DFT results

According to r²SCAN+rVV10, the (10-12) surface of Mo5Ru [P-3m1] has a surface formation energy of 3.1 J m⁻².
According to Meep, on r²SCAN with the gap of HSE06, Ba₃GaN₃HF [P1̄] has a 193 nm extinction ratio as a wire-grid polarizer of 39.2 dB and a wire-grid polarizer transmittance at 193 nm of 28 %.
At the r²SCAN+rVV10 level, HgIn₂Te₄ [P4̄2m] shows a shear modulus G of 15 GPa and a Young's modulus of 39 GPa.
According to DFT-r2SCAN, ZnBeO₂ [Pna2₁] has a shear modulus G of 88 GPa and a Young's modulus of 228 GPa.
According to DFT-r2SCAN, MnAg₃ [Pm3̄m] has a shear modulus G of 32 GPa and a Young's modulus of 86 GPa.
According to r²SCAN+rVV10, KPOF₅ [P1̄] has a density of 2.92 g/cm³, a decomposition energy (negative if stable) of 106 meV/atom and a cohesive energy per atom of 4.18 eV atom⁻¹.
According to DFT-HSE06, Ge₂B₂As₄O₁₃ [Pba2] has a net magnetic moment μ of 0.0 μB/atom.
According to r²SCANh, VSbO₄ [I4₁md] has a calculated smallest direct gap of 2.07 eV, a density of 6.01 g/cm³ and a decomposition energy (negative if stable) of -20 meV/atom. In experiments on VSbO4 (P42/mnm), the density is 5980 kg/m³.
According to DFT-r2SCAN, Rh₂O₃ [Ia3̄] has a volume of 11 Å3/atom.
At the r²SCAN+DMFT at 600 K with a fixed double counting level, HfMnCo4Al2 [P4/mmm] (double counting: fixed, bands: r2scan, kelvin: 600) shows a relative change in resistivity for a tenfold reduction in the assumed scattering rate of 50 %.
According to DFT-r2SCAN, Ba₆Sn₂OS [P2₁/c] has a compression modulus of 33 GPa.
At the DFT-r2SCAN level, ZnGa2SnN4 [I-4] shows a net magnetic moment μ of 0.0 μB/atom.
At the r²SCAN+U+rVV10 level, NbMoO₂F₆ [C2] shows a shear modulus G of 38 GPa and a Young's modulus of 90 GPa.
At the DFT-r2SCAN level, SrP [P6̄2m] shows a shear modulus G of 29 GPa and a Young's modulus of 73 GPa.
At the Boltzmann equation in the hybrid HSE06 level, K2Ti4O9 [C2/m] (temperature: 300) shows an average κ_L at 300 K (HSE06, BTE) of 2.27 W m⁻¹ K⁻¹, a HSE06-BTE phonon thermal conductivity at 300 K, minimised over all directions of 0.98 W m⁻¹ K⁻¹, a lattice thermal conductivity anisotropy ratio κ_max/κ_min at 300 K (BTE, HSE06) of 3.87, a HSE06 mean relative line width of the phonon modes at 300 K from the Peierls-Boltzmann equation of 3.00 % and a coherence fraction κ_C/κ_L at 300 K (HSE06, BTE) of 27.00 %.
At the AMSET without the carriers' screening of phonons (r²SCAN's bands fitted to HSE06's, with spin-orbit coupling) level, monoclinic Cu₂GeS₃ shows a μ_e (n = 10¹⁹ cm⁻³, 600 K, AMSET) of 128 cm² V⁻¹ s⁻¹.